Calculated properties

* Si0.5Ge0.5(100)-(2×1), with one Cl on each dimer atom, etch step (*Si)SiCl3 → *SiCl + SiCl2(g) (SiCl2 leaving; once the site has reacted with 2 Cl2), 1.22 nm² cell: transition-state theory on RPBE//r2SCAN+rVV10 (remark: r2SCAN+rVV10 missed its lab check on barriers; includes the strain of a crowded layer; one random arrangement of the alloy; the products lie above the transition state) log10 of the rate constant of crossing the barrier in s⁻¹ (25 °C) 4.6, log10 of the rate constant of crossing the barrier in s⁻¹ (250 °C) 8.3, log10 of the rate constant of crossing the barrier in s⁻¹ (600 °C) 10.3
* AlN(10-10) fully covered by NH2 on the top Al sites and H on the top N sites, one per site, reaction N-AlCl2* + N2H4 → N-AlCl(NHNH2)* + HCl (co-reactant's ligand exchange; following N-H* + AlCl3 → N-AlCl2* + HCl; the grafted Al is bonded to one N and two NH2 of the surface), surface cell area 0.93 nm²: transition-state theory on rev-vdW-DF2//r2SCAN+rVV10 (remark: r2SCAN+rVV10 missed its lab check on barriers; a higher saddle may lie on the way; the products lie above the transition state) log10 of the rate constant of crossing the barrier in s⁻¹ (from the adsorbed state, 300 °C) 4.1, log10 of the rate constant of crossing the barrier in s⁻¹ (from the adsorbed state, 400 °C) 5.2
* Si(001)-(2×1) with no spectator adsorbates around the reaction site, reaction Si2H5* → SiH2* + SiH3* (decomposition of an adsorbed fragment; the group's SiH3 moves to a surface Si atom that is three or more bonds from its site, and its Si atom bonds to a surface Si atom that is two bonds from its site) at the two atoms of one dimer (Si-Si2H5 and Si-H), surface cell area 2.36 nm²: transition-state theory on HSE06-D3(BJ)//r2SCAN+rVV10 (remark: r2SCAN+rVV10 missed its lab check on barriers; a state with two lone dangling bonds may have a lower, spin-polarized form; other bonds change too) log10 of the rate constant of crossing the barrier in s⁻¹ (400 °C) 1.1, log10 of the rate constant of crossing the barrier in s⁻¹ (600 °C) 3.7, log10 of the rate constant of crossing the barrier in s⁻¹ (800 °C) 5.3, log10 of the rate constant of crossing the barrier in s⁻¹ (1000 °C) 6.4
* hydroxylated monoclinic ZrO2(-111), with 4.5 bridging OH per nm², reaction O-Hf(NMe2)3* + H2O → O-Hf(NMe2)2(OH)* + HNMe2 (co-reactant's ligand exchange; following O-H* + Hf(NMe2)4 → O-Hf(NMe2)3* + HNMe2; the grafted Hf is bonded to two O of the surface), 1.33 nm² cell: transition-state theory on rev-vdW-DF2//r2SCAN+rVV10 (remark: r2SCAN+rVV10 missed its lab check on barriers; the barrier may be largely the molecule's release from another site) log10 of the rate constant of crossing the barrier in s⁻¹ (from the adsorbed state, 400 °C) 4.3
* (0001) surface of β-Si3N4 covered by 6.0 NH2 and 6.0 NH per nm², reaction N-H* + Hf(OtBu)4 → N-Hf(OtBu)3* + tBuOH (first ligand exchange), surface cell area 1.50 nm²: transition-state theory on r2SCAN+rVV10 (remark: this method missed its lab check on barriers) log10 of the rate constant of crossing the barrier in s⁻¹ (from the adsorbed state, 100 °C) 2.9, log10 of the rate constant of crossing the barrier in s⁻¹ (from the adsorbed state, 200 °C) 5.0, log10 of the rate constant of crossing the barrier in s⁻¹ (from the adsorbed state, 300 °C) 6.3, log10 of the rate constant of crossing the barrier in s⁻¹ (from the adsorbed state, 400 °C) 7.3
* otherwise clean GaAs(111)A-2×2, reaction H* + H* → H2(g) (recombinative desorption) at two bonded surface atoms (Ga-H and As-H), 1.66 nm² cell: transition-state theory on r2SCAN+rVV10 (remark: this method missed its lab check on barriers; a higher saddle may lie on the way) log10 of the rate constant of crossing the barrier in s⁻¹ (400 °C) 3.8, log10 of the rate constant of crossing the barrier in s⁻¹ (550 °C) 5.6, log10 of the rate constant of crossing the barrier in s⁻¹ (700 °C) 6.8
* (111)-oriented bixbyite Y2O3 with a clean surface, ligand transfer O* + SOCl2 → O-SOCl* + Cl*, which hands Cl to a top Y atom (originally bonded to 5 O), surface unit cell of 1.94 nm²: transition-state theory on HSE06-D3(BJ)//r2SCAN+rVV10 (remark: not checked against measurements; a lower path may exist) log10 of the rate constant of crossing the barrier in s⁻¹ (from the adsorbed state, 150 °C) 5.9, log10 of the rate constant of crossing the barrier in s⁻¹ (from the adsorbed state, 250 °C) 7.1, log10 of the rate constant of crossing the barrier in s⁻¹ (from the adsorbed state, 350 °C) 8.0
* 2×2 Ga adatom structure of clean GaN(000-1), reaction AlCl3(g) → AlCl2* + Cl* (dissociative adsorption; AlCl2 goes to the N rest atom and Cl to the Ga adatom) at an adatom and the nearest rest atom (bare Ga and bare N), surface cell area 1.05 nm²: transition-state theory on rev-vdW-DF2//r2SCAN+rVV10 (remark: r2SCAN+rVV10 missed its lab check on barriers) log10 of the rate constant of crossing the barrier in s⁻¹ (from the adsorbed state, 700 °C) 10.2, log10 of the rate constant of crossing the barrier in s⁻¹ (from the adsorbed state, 900 °C) 10.8, log10 of the rate constant of crossing the barrier in s⁻¹ (from the adsorbed state, 1100 °C) 11.1
* a-SiO2 with 4.1 F atoms/nm², etch step (*O)2SiF2 + HF(g) + H2O(g) → (*O)SiF3 + *OH + H2O(g) (HF breaking the Si-O back bond, with H2O as the proton's relay), attack on the 1.61 Å bond of the Si with pre-reaction bonds to F (1.56, 1.58 Å) and O (1.60, 1.61 Å), in a cell of 1.45 nm²: transition-state theory on HSE06-D3(BJ)//r2SCAN+rVV10 (remark: r2SCAN+rVV10 missed its lab check on barriers; one patch of a glass that a learned potential made; one site of one small amorphous model; the products lie above the transition state; the surface is metastable, as it has a lower form) log10 of the rate constant of crossing the barrier in s⁻¹ (from the adsorbed state, 25 °C) 4.3, log10 of the rate constant of crossing the barrier in s⁻¹ (from the adsorbed state, 250 °C) 7.0, log10 of the rate constant of crossing the barrier in s⁻¹ (from the adsorbed state, 600 °C) 8.3
* bare GaN(10-10), reaction In (adatom) + Ga (top layer) → In (top layer) + Ga (adatom) (an adatom's exchange into the top layer), surface cell area 1.32 nm²: transition-state theory on rev-vdW-DF2//r2SCAN+rVV10 (remark: not checked against measurements) log10 of the rate constant of crossing the barrier in s⁻¹ (700 °C) 3.0, log10 of the rate constant of crossing the barrier in s⁻¹ (900 °C) 4.6, log10 of the rate constant of crossing the barrier in s⁻¹ (1100 °C) 5.8
* InGaZnO4 (amorphous, bare surface), reaction NH3 → NH2* + H* (dissociative adsorption), 1.16 nm² surface cell: transition-state theory on HSE06-D3(BJ)//r2SCAN+rVV10 (remark: r2SCAN+rVV10 missed its lab check on barriers; one patch of a glass that a learned potential made) log10 of the rate constant of crossing the barrier in s⁻¹ (from the adsorbed state, 100 °C) 2.2, log10 of the rate constant of crossing the barrier in s⁻¹ (from the adsorbed state, 200 °C) 4.4, log10 of the rate constant of crossing the barrier in s⁻¹ (from the adsorbed state, 300 °C) 5.8, log10 of the rate constant of crossing the barrier in s⁻¹ (from the adsorbed state, 400 °C) 6.8
* RuAl(110) with a terrace Cl coverage of 1.0 nm⁻², etch step *AlCl2 + *Cl → AlCl3(g) (the Al is an adatom, and takes Cl from the terrace), surface unit cell of 1.00 nm²: transition-state theory on r2SCAN+rVV10 (remark: not checked against measurements; r2SCAN+rVV10's magnetism here may be an artefact; the products lie above the transition state) log10 of the rate constant of crossing the barrier in s⁻¹ (25 °C) 9.1, log10 of the rate constant of crossing the barrier in s⁻¹ (250 °C) 10.7, log10 of the rate constant of crossing the barrier in s⁻¹ (600 °C) 11.5
* bare Ge(001)-(2×1) surface, biaxial strain +1.5%, reaction BH3(g) → BH2* + H* (dissociative adsorption) at the two atoms of one dimer (bare Ge and bare Ge), surface cell area 2.64 nm²: transition-state theory on HSE06-D3(BJ)//r2SCAN+rVV10 (remark: r2SCAN+rVV10 missed its lab check on barriers) log10 of the rate constant of crossing the barrier in s⁻¹ (from the adsorbed state, 300 °C) 11.9, log10 of the rate constant of crossing the barrier in s⁻¹ (from the adsorbed state, 400 °C) 12.1, log10 of the rate constant of crossing the barrier in s⁻¹ (from the adsorbed state, 500 °C) 12.3
* bare Si(001)-(2×1) surface, biaxial strain +1.5%, reaction Sb (second layer) + Si (top layer) → Sb (top layer) + Si (second layer) (direct exchange between the top two layers; the two bonded atoms swap places directly, with no adatom or vacancy to help), surface cell area 2.44 nm²: transition-state theory on HSE06-D3(BJ)//r2SCAN+rVV10 (remark: not checked against measurements; a bare dimer is flat rather than buckled in some state; its electronic state is in doubt; on this stretched face a flat dimer may be lower) log10 of the rate constant of crossing the barrier in s⁻¹ (400 °C) 4.3, log10 of the rate constant of crossing the barrier in s⁻¹ (600 °C) 6.4, log10 of the rate constant of crossing the barrier in s⁻¹ (800 °C) 7.7, log10 of the rate constant of crossing the barrier in s⁻¹ (1000 °C) 8.5
* clean Si(001)-(2×1) with one subsurface P atom just below the reaction site, reaction SiH3CH3(g) → SiH2CH3* + H* (dissociative adsorption) at the two atoms of one dimer (bare Si and bare Si), surface cell area 2.36 nm²: transition-state theory on rev-vdW-DF2//r2SCAN+rVV10 (remark: r2SCAN+rVV10 missed its lab check on barriers) log10 of the rate constant of crossing the barrier in s⁻¹ (from the adsorbed state, 800 °C) 10.5, log10 of the rate constant of crossing the barrier in s⁻¹ (from the adsorbed state, 1000 °C) 10.8
* clean (2×1)-reconstructed Si0.75Ge0.25(001) under −1.0% epitaxial strain, matched to Si, reaction BH3(g) → BH2* + H* (dissociative adsorption) at the two atoms of one dimer (bare Ge and bare Ge), surface cell area 2.36 nm²: transition-state theory on RPBE//r2SCAN+rVV10 (remark: r2SCAN+rVV10 missed its lab check on barriers; one random arrangement of the alloy) log10 of the rate constant of crossing the barrier in s⁻¹ (from the adsorbed state, 400 °C) 11.9, log10 of the rate constant of crossing the barrier in s⁻¹ (from the adsorbed state, 600 °C) 12.2, log10 of the rate constant of crossing the barrier in s⁻¹ (from the adsorbed state, 800 °C) 12.4